Within MACE-MPA-0+D3(BJ) (machine-learned potential), R-Nb2O5 (C2/m) is found to have a formation energy of -2.6 eV/atom. As measured, Nb2O5 (high-temperature form, P2/m) has a formation enthalpy of -454 kcal/mol (298 K).